First-principles data

When Rb$_{2}$Hf$_{3}$OF$_{12}$ [R-3m] is calculated with DFT (r2SCAN), the E(VB) − E(VB−1) is 0.00 eV.